Simulation summary

1. diamond cubic Si (Fd-3m), Sn on Si's site next to interstitial H, charge +1, Cs symmetry, atom: the defect's H, with 1 Si and 1 Sn as neighbours: r²SCAN bond angle Si-H-Sn 151 degrees